DFT results

compound	space group	system	theory	result
HfZr2Pt2NiAl3	Cm	-	HSE12s	density of states within about 0.4 eV of the Fermi level 0.339 states/eV per atom
Sn3Hg3Se2Te4	Cm	-	r²SCAN	density of states within about 0.4 eV of the Fermi level 0.357 states/eV per atom
In5Ga2As2Sb5	R3m	-	GGA-PBEsol	density of states within about 0.4 eV of the Fermi level 0.070 states/eV per atom
Nb2MoReSe8	P3m1	(0001) in-plane biaxial strain of -1%	rev-vdW-DF2	density of states within about 0.4 eV of the Fermi level 0.543 states/eV per atom
Sc4Te3Se	Cmmm	-	MS-B86bl	density of states within about 0.4 eV of the Fermi level 0.598 states/eV per atom
Ba3SrRh2O9	P-3m1	-	GGA-PBEsol	density of states within about 0.4 eV of the Fermi level 0.486 states/eV per atom; spin polarisation near the Fermi level -34.60 %; largest spin moment on one atom 1.048 μB
Pb8Te3SeH8	C2/m	-	r²SCAN	density of states within about 0.4 eV of the Fermi level 0.139 states/eV per atom
PtNiAl2	Pm-3m	-	vdW-DF2	density of states within about 0.4 eV of the Fermi level 0.400 states/eV per atom
Mg2Hf2SbAs	Cmcm	+1% biaxial strain in the (001) plane	GGA-PBEsol	density of states within about 0.4 eV of the Fermi level 0.418 states/eV per atom; energy relative to the unstrained cell 2.568 meV/atom; mean in-plane stress, positive in tension 1.932 GPa
CrAl3	I4/mmm	-	mBEEF	density of states within about 0.4 eV of the Fermi level 0.296 states/eV per atom; largest spin moment on one atom 2.979 μB
Mn3PtPdNi7	Pmmm	at a pressure of 1.5 GPa	WC	density of states within about 0.4 eV of the Fermi level 1.079 states/eV per atom; spin polarisation near the Fermi level 6.05 %; largest spin moment on one atom 3.241 μB
Ta2NiSi3	Fmmm	-	LDA	density of states within about 0.4 eV of the Fermi level 0.487 states/eV per atom
SrRh2Si2	I4/mmm	-	GGA-PBEsol	density of states within about 0.4 eV of the Fermi level 0.354 states/eV per atom; shear modulus (Hill average) 77.59 GPa; Young's modulus (Hill average) 188.2 GPa; elastic constant C11 236.2 GPa; elastic constant C12 101.5 GPa; elastic constant C13 60.37 GPa
CaMg5InGa	C2/c	on the lattice of CaMg5AlGa	GGA-PBEsol	density of states within about 0.4 eV of the Fermi level 0.377 states/eV per atom
Lu3TiO	P4/mmm	cell parameters taken from Gd3TiO	HSE	density of states within about 0.4 eV of the Fermi level 0.591 states/eV per atom; spin polarisation near the Fermi level -40.10 %; largest spin moment on one atom 1.953 μB
LuGa3	I4/mmm	-	HSE	density of states within about 0.4 eV of the Fermi level 0.388 states/eV per atom
ordered CoS0.25Se0.75	Pmn21	-	LAK	density of states within about 0.4 eV of the Fermi level 0.502 states/eV per atom
TiV3W8	P-4m2	-	LDA	density of states within about 0.4 eV of the Fermi level 1.158 states/eV per atom; spin polarisation near the Fermi level 6.69 %; largest spin moment on one atom 0.341 μB
LuCoAl4	Cmcm	cell parameters taken from LaCoAl4	PBEsol+SOC	density of states within about 0.4 eV of the Fermi level 0.411 states/eV per atom
Pd2Li13	P-1	-	r²SCAN	density of states within about 0.4 eV of the Fermi level 0.341 states/eV per atom
ordered SnSe0.25S0.75Te	Cm	-	r2SCAN+D3(BJ)	density of states within about 0.4 eV of the Fermi level 0.177 states/eV per atom
ordered Ti3Te0.5S0.5	Amm2	ordered Amm2 structure with 0% unlike-atom pairs	r2SCAN+rVV10	density of states within about 0.4 eV of the Fermi level 0.809 states/eV per atom
TaMo3Se8	P-6m2	(0001) in-plane biaxial strain of +0.8%	r2SCAN+D3(BJ)	density of states within about 0.4 eV of the Fermi level 0.193 states/eV per atom; energy relative to the unstrained cell 1.736 meV/atom; mean in-plane stress, positive in tension 1.778 GPa
Pd5Cu3	C2/m	-	GGA-PBEsol	density of states within about 0.4 eV of the Fermi level 1.255 states/eV per atom; energy relative to the P4/mmm structure 85.34 meV/atom
VMoAlGe3	Cm	-	r2SCAN+SOC	density of states within about 0.4 eV of the Fermi level 0.475 states/eV per atom
HfMn3Ga8	P3m1	-	MS1	density of states within about 0.4 eV of the Fermi level 0.437 states/eV per atom; spin polarisation near the Fermi level -13.37 %; largest spin moment on one atom 3.949 μB
Nb3Ru5Ni4	Pmmm	-3% biaxial strain in the (100) plane, other dimensions held	WC	density of states within about 0.4 eV of the Fermi level 0.789 states/eV per atom
Au3InSb2	Cmcm	+1% uniaxial strain along [100]	SCAN	density of states within about 0.4 eV of the Fermi level 0.345 states/eV per atom; energy relative to the unstrained cell 0.358 meV/atom; uniaxial stress, positive in tension 0.200 GPa
Hf2NbNi4Ge4	Immm	-	r²SCAN	density of states within about 0.4 eV of the Fermi level 0.473 states/eV per atom
NbVB2	P-1	-	AM05	density of states within about 0.4 eV of the Fermi level 0.308 states/eV per atom
Sc6Zn6SnGe2	C2/m	-	vdW-DF-cx	density of states within about 0.4 eV of the Fermi level 0.706 states/eV per atom
Y4Pt4GaSn	P4/m	-	r²SCAN	density of states within about 0.4 eV of the Fermi level 0.527 states/eV per atom